Calculated properties

- La2ScTa [Pmm2]: SCAN (remark: doubtful: it includes the strain energy of another functional's geometry) enthalpy of formation 0.5 eV atom⁻¹
- Mg2SiO4 [P-3m1], started as P-3m1: SevenNet-l3i5 (machine-learned potential) enthalpy of formation -2.8 eV atom⁻¹; vs measured: Mg2SiO4 (olivine, Pnma): formation enthalpy -508.2 kcal/mol (298 K)